DFT results

We ran PBEsol on Ta self-diffusion along the Σ5 (310)[001] symmetric tilt grain boundary in bcc Ta (remark: the same calculation in r2SCAN missed its lab check) and found that its Ta vacancy formation energy is 0.94 eV and its tantalum self-interstitial formation energy is 0.92 eV.